DFT results

We ran HSE06 hybrid DFT on Rb3Sc2AlSb3H3 (R3, #146) and found that its density is 3.401 g/cm³, its mean distance to the nearest neighbour is 2.298 Å, its lattice constant a is 8.065 Å, its lattice constant c is 19.28 Å, its mean distance from Sc to its nearest neighbour is 1.889 Å and its mean distance from Al to its nearest neighbour is 1.651 Å.